First-principles data

tetragonal ordered Mg$_{0.2}$Cd$_{0.8}$S (space group I$\bar{4}$, No. 82) was studied in r2SCAN with independent particles and G0W0's gap, where its reciprocal dispersive power equals 13.8, its spread of the absorption onset energy E$_{onset}$ between polarisations equals 0.01 eV, its ion-clamped dielectric constant within the independent-particle approximation (IPA) equals 4.74 and its abs. coeff. (589 nm) equals 0.00 per μm.
SrCaYBiO6 (space group P-1) was studied in r2SCAN with independent particles and HSE06's gap, where its reciprocal dispersive power equals 24.6, its spread of the absorption onset energy E$_{onset}$ between polarisations equals 0.04 eV, its ion-clamped dielectric constant within the independent-particle approximation (IPA) equals 3.92, its theoretical maximum solar cell efficiency for a film 500 nm thick equals 0.0 % and its abs. coeff. (589 nm) equals 0.00 per μm.
Within r2SCAN+rVV10 with independent particles and HSE06's gap, triclinic MnIn$_2$F$_6$ (space group P$\bar{1}$, No. 2) is found to have a reciprocal dispersive power of 26.3, a spread of the absorption onset energy E$_{onset}$ between polarisations of 0.53 eV, an ion-clamped dielectric constant within the independent-particle approximation (IPA) of 2.97 and an abs. coeff. (589 nm) of 0.00 per μm.
tetragonal ordered Sn$_{0.5}$Ge$_{0.5}$O$_2$ (space group I4$_1$md, No. 109) was studied in r2SCAN with independent particles and HSE06's gap, where its reciprocal dispersive power equals 35.8, its spread of the absorption onset energy E$_{onset}$ between polarisations equals 0.82 eV, its ion-clamped dielectric constant within the independent-particle approximation (IPA) equals 3.77, its theoretical maximum solar cell efficiency for a film 500 nm thick equals 0.3 % and its abs. coeff. (589 nm) equals 0.00 per μm.